DFT results

LiGe (space group I4₁/amd), r²SCAN geometry
functional: r²SCAN + spin-orbit coupling
average carrier speed at the Fermi level: 8.68 ×10⁵ m/s